First-principles data

r2SCAN gives YNb3O6 (P6322, hexagonal) an electronic permittivity by r2SCAN of 8.31.
r2SCAN predicts that BaAgCuGeS4 (I-4, tetragonal) has an electronic permittivity by r2SCAN of 6.41.
r2SCAN gives Mg7Cd5O12 (P-3m1, trigonal) an electronic permittivity by r2SCAN of 4.16.
r2SCAN predicts that Li12Cu10Te11 (C2, monoclinic) has an electronic permittivity by r2SCAN of 8.98.
r2SCAN predicts that SrGa2Te4 (I422, tetragonal) has an electronic permittivity by r2SCAN of 8.40.
r2SCAN gives TlGaF4 (I4/mcm, tetragonal) an electronic permittivity by r2SCAN of 2.82.
r2SCAN gives GaS2 (P-1, triclinic) an electronic permittivity by r2SCAN of 5.37.
r2SCAN predicts that RbCu2TaTe2Se2 (Ama2, orthorhombic) has an electronic permittivity by r2SCAN of 6.25.
r2SCAN gives Li4Cd2P2Se (P-3m1, trigonal) an electronic permittivity by r2SCAN of 6.88.
r2SCAN predicts that Ir4Si3As2Te3 (Pc, monoclinic) has an electronic permittivity by r2SCAN of 17.16.
r2SCAN gives InGaN2 (Pna21) an electronic permittivity by r2SCAN of 6.64.
r2SCAN predicts that Sc2Hf3Ir3Cu2Sn2Sb3 (Imm2) has an electronic permittivity by r2SCAN of 16.96.